Calculated properties

Task: estimate the r²SCAN with semicore states result for an O atom (bonded to 1 In, 1 Ga and 2 Zn at 1.86 to 2.23 Å) in a-InGaZnO4 model prepared by cooling at 3 K/ps (quenched, defect-free, sample ID 2) (remark: such values missed their lab check; a learned potential made the glass).
Answer: quadrupole coupling C_Q of ¹⁷O 3.20 MHz

Q: What does HSE06 on r²SCAN geometries give for an O atom (bonded to 1 In, 1 Ga and 1 Zn; 3.42 Å from the defect) at interstitial H (charge +1; as a hydroxyl; nearest metals Zn at 2.2 Å, Ga at 2.5 Å, Ga at 2.8 Å, Zn at 2.8 Å and In at 3.0 Å) in non-crystalline In–Ga–Zn oxide with [In]:[Ga]:[Zn] = 3:1:2 (remark: such values missed their lab check; a learned potential made the glass)?
A: The quadrupole coupling C_Q of ¹⁷O is 6.08 MHz.